DFT results

According to DFT-r2SCAN, V2Ru2Ge in No. 166 has an energy of formation of -0.41 eV per atom. According to an optimally tuned hybrid with spin-orbit coupling, YZnPO in No. 166 has a computed band gap of 2.12 eV. At the r2SCAN+rVV10 level, Ga4GeSb2Te in No. 82 shows a volume of 27.3 Å³ per atom. At the DFT-r2SCAN level, PbC4O4 in No. 140 shows an electronic permittivity by r2SCAN of 4.44. According to r2SCAN+rVV10, AgGa3As2Te2(0 0 1) in No. 115 (remark: may be polar) has a surface energy of 0.96 J/m². At the AMSET, without screening, in r2SCAN with spin-orbit coupling level, Sr3In2P4 in No. 58 (temperature: 600, carriers: holes, doping: 19) shows a mobility of holes at 600 K by AMSET of 15 cm²/(V s), a Seebeck coefficient with 10¹⁹ holes per cm³ at 600 K by AMSET of 354 μV/K and a peak power factor with holes at 600 K by AMSET of 5.4 μW/(cm K²). According to DFT-r2SCAN, HfFe6Ge6(0001) in No. 191 has a surface energy of 1.34 J/m². At the r2SCAN+U level, KNiAsO4 in R-3 shows a shear modulus of 31 GPa and a Young's modulus of 82 GPa.